1. Ta2WN in C2/m: DFT-r2SCAN net magnetic moment μ 0.0 μB/atom